Calculated properties

| Formula | Space group | Case | Theory | Remark | Result |
|---|---|---|---|---|---|
| rhombohedral HgPbAsBi | R3m | - | rSCAN | doubtful: it includes the strain energy of another functional's geometry | E$_{form}$ 0.2 eV atom⁻¹ |
| cubic tungsten phosphide | F-43m | - | TPSS | doubtful: it includes the strain energy of another functional's geometry | E − E(WC-type) 1084 meV/atom |
| zirconium disulfide | - | free-standing 2D crystal | PET-OMAD-S (machine-learned potential) | without LO-TO splitting | top zone-centre optical mode 337 cm-1 |
| wurtzite gallium phosphide | P6$_3$mc | - | DFT-PBEsol | - | second-order elastic constant C$_{33}$ 188.8 GPa; second-order elastic constant C$_{44}$ 42.88 GPa |